Simulation summary

BaPbSr2Ti4O12 in P4/mmm by DFT-HSE06 (remark: doubtful: it includes the strain energy of another functional's geometry) → ΔH_mix relative to BaSrTi2O6 (P4/mmm) and PbSrTi2O6 (P4/mmm) 0.733 meV atom⁻¹